DFT results

compound	system	method	remark	result
α-cristobalite SiO2(101) with 4.9 Si-CH3 per nm²	Cl atom (bonded to Al) of intact adsorbed AlMe2Cl, coverage 0.61 per nm²	r2SCAN+rVV10	-	interatomic distance between bonded Cl and Al atoms 2.15 angstrom; vertical distance above the highest heavy atom of the adsorbate-free surface 0.9 angstrom
clean (110) surface of RuAl	Cl atom (bonded to Al and 2 Ru of the surface; one of 2 alike) of reacted SiCl4 (split into Cl2Si (on Ru) and 2 × Cl (on Al and Ru)), adsorption density 1.00 nm⁻²	r2SCAN+rVV10	other products may be lower	Cl–Al bond length to the surface 2.39 angstrom; shortest adsorbate–surface Cl–Ru distance 2.47 angstrom; maximum Cl–Ru bond distance to the substrate 2.51 angstrom; vertical distance above the highest heavy atom of the adsorbate-free surface 1.9 angstrom
amorphous InGaZnO4 surface at a coverage of 6.9 OH per nm²	Cl atom (in AlClHO; bonded to Al) of the adsorbed product of the step O-AlCl2* + H2O → O-AlCl(OH)* + HCl (earlier: AlCl3 monomer binds at O-H and loses Cl as HCl), adsorption density 0.86 nm⁻²	r2SCAN+rVV10	one small patch, and a learned potential made the glass; the surface is metastable, as it has a lower form; the product may have lower forms	interatomic distance between bonded Cl and Al atoms 2.11 angstrom; vertical distance above the highest heavy atom of the adsorbate-free surface 2.6 angstrom
clean (111) surface of copper	Cl atom (bonded to Al) of intact adsorbed AlCl, adsorption density 1.14 nm⁻²	r2SCAN+rVV10	-	interatomic distance between bonded Cl and Al atoms 2.08 angstrom; vertical distance above the highest heavy atom of the adsorbate-free surface 4.0 angstrom
Ir(111) with one fcc-bound O atom per four top-layer Ir atoms (2×2 periodicity)	Cl atom (in AlCl2; bonded to Al) of reacted AlMeCl2 (split into AlCl2 (on Ir and O) and CH3 (on O)), adsorption density 0.98 nm⁻²	r2SCAN+rVV10	other products may be lower	interatomic distance between bonded Cl and Al atoms 2.10 angstrom; vertical distance above the highest heavy atom of the adsorbate-free surface 2.7 angstrom
clean (110) surface of NiAl	Cl atom (bonded to Al) of intact adsorbed AlCl3, adsorption density 1.08 nm⁻²	r2SCAN+rVV10	-	interatomic distance between bonded Cl and Al atoms 2.11 angstrom; vertical distance above the highest heavy atom of the adsorbate-free surface 3.5 angstrom
bare Rh(111)	Cl atom (bonded to Al, and to Rh of the surface; one of 2 alike) of intact adsorbed AlCl3, coverage 1.01 per nm²	r2SCAN+rVV10	at best metastable, as a reacted form is lower	interatomic distance between bonded Cl and Al atoms 2.24 angstrom; Cl–Rh bond length to the surface 2.43 angstrom; vertical distance above the highest heavy atom of the adsorbate-free surface 2.5 angstrom
bare C54-TiSi2(001)	Cl atom (in C2H6AlCl; bonded to Al, and to Ti of the surface) of reacted AlMe2Cl (inserted into a surface bond), coverage 0.64 per nm²	r2SCAN+rVV10	the thin slab distorts; the surface is metastable, as it has a lower form; other products may be lower	interatomic distance between bonded Cl and Al atoms 2.43 angstrom; Cl–Ti bond length to the surface 2.47 angstrom; vertical distance above the highest heavy atom of the adsorbate-free surface 2.3 angstrom
chlorinated α-Al2O3(0001), with 5.1 terminal Cl and 5.1 bridging OH per nm²	surface Cl atom (bonded to Al; level with the surface's top heavy atom; one of 7 alike)	r2SCAN+rVV10	-	interatomic distance between bonded Cl and Al atoms 2.09 angstrom
AlN(0001) with 75% NH2 and 25% NH3 on the top-layer Al sites	Cl atom (bonded to Al of the surface; accepting 4 H bonds from N) of reacted Si2Cl6 (split into Cl5H2NSi2 (with NH2 from the slab, with no bond to the surface) and Cl (on Al)), adsorption density 1.00 nm⁻²	r2SCAN+rVV10	the slab has an unscreened polarization field; other products may be lower	Cl–Al bond length to the surface 2.23 angstrom; minimum H···A hydrogen-bond distance with this atom as acceptor A and N as donor 2.29 angstrom; vertical distance above the highest heavy atom of the adsorbate-free surface 0.3 angstrom
hydroxylated MgO(111), with 13.1 bridging OH per nm²	Cl atom (bonded to Al; accepting 2 H bonds from O) of intact adsorbed AlMe2Cl, coverage 1.09 per nm²	r2SCAN+rVV10	-	interatomic distance between bonded Cl and Al atoms 2.23 angstrom; minimum H···A hydrogen-bond distance with this atom as acceptor A and O as donor 2.39 angstrom; vertical distance above the highest heavy atom of the adsorbate-free surface 2.9 angstrom
bare monoclinic ZrO2(-111)	Cl atom (in AlCl2; bonded to Al, and to Zr of the surface) of reacted AlCl3 (split into AlCl2 (on O and Zr) and Cl (on Zr)), coverage 0.75 per nm²	r2SCAN+rVV10	other products may be lower	interatomic distance between bonded Cl and Al atoms 2.24 angstrom; Cl–Zr bond length to the surface 2.72 angstrom; vertical distance above the highest heavy atom of the adsorbate-free surface 1.3 angstrom
pristine (0001) facet of β-phase Si3N4	Cl atom (bonded to Al) of intact adsorbed AlCl3, adsorption density 0.67 nm⁻²	r2SCAN+rVV10	the surface is metastable, as it has a lower form; at best metastable, as a reacted form is lower	interatomic distance between bonded Cl and Al atoms 2.07 angstrom; vertical distance above the highest heavy atom of the adsorbate-free surface 2.8 angstrom
clean (111) surface of aluminum	Cl atom (bonded to Al of the surface) of the adsorbed product of the step HfCl4 → HfCl3* + Cl*, adsorption density 0.91 nm⁻²	r2SCAN+rVV10	the product may have lower forms	Cl–Al bond length to the surface 2.18 angstrom; vertical distance above the highest heavy atom of the adsorbate-free surface 2.5 angstrom
Ru(0001), with a quarter layer of O in hcp hollows (2×2)	Cl atom (bonded to Al, and to Ru of the surface) of intact adsorbed AlMe2Cl, coverage 0.99 per nm²	r2SCAN+rVV10	-	interatomic distance between bonded Cl and Al atoms 2.34 angstrom; Cl–Ru bond length to the surface 2.45 angstrom; vertical distance above the highest heavy atom of the adsorbate-free surface 1.3 angstrom
clean (100) surface of TiN	Cl atom (bonded to Al, and to Ti of the surface) of intact adsorbed AlMe2Cl, adsorption density 0.86 nm⁻²	r2SCAN+rVV10	-	interatomic distance between bonded Cl and Al atoms 2.23 angstrom; Cl–Ti bond length to the surface 2.63 angstrom; vertical distance above the highest heavy atom of the adsorbate-free surface 2.5 angstrom